First-principles data

1. H-terminated Si(111) with one H per top-layer Si atom, etch step (*Si)2SiBr2 + Br2(g) → (*Si)SiBr3 + *SiBr (Br2 breaking the Si-Si back bond; once the site has reacted with 1 HBr), surface area of 1.15 nm² per cell: RPBE//r2SCAN+rVV10 (remark: not checked against measurements) initial-state adsorption energy E_ads (negative values indicate binding) 0.06 eV
2. amorphous SiO2 with 4.1 F/nm², etch step (*O)SiF3 + Cl(g) → *O• + SiClF3(g) (Cl• breaking the last Si-O back bond, from the Si side; once the site has reacted with 2 HF), site with one Si atom initially bonded to three F (1.56, 1.57, 1.57 Å) and one O (1.60 Å), 1.45 nm² surface cell: HSE06-D3(BJ)//r2SCAN+rVV10 with a CCSD(T) cluster correction (remark: not checked against measurements; one patch of a glass that a learned potential made; one site of one small amorphous model; the surface is metastable, as it has a lower form; without the halogen atom's spin-orbit coupling) initial-state adsorption energy E_ads (negative values indicate binding) -0.18 eV, ΔE (separated reactants → separated products) 1.82 eV, energy of the adsorbed product state with respect to the separated reactants 1.30 eV
3. Ge(100)-(2×1), with one H on each dimer atom, etch step (*Ge)2(*GeH)GeH + HCl(g) → (*Ge)2GeHCl + *GeH2 (HCl breaking the Ge-Ge dimer bond), 1.28 nm² cell: rev-vdW-DF2//r2SCAN+rVV10 (remark: not checked against measurements) binding energy of the reactant to the surface (negative if bound) -0.20 eV